| compound | space group | case | method | work function φ [eV] |
|---|---|---|---|---|
| Ti2SiGe | Pmn21 | (100) surface, 3.7 Å film | r2SCAN | 4.38 |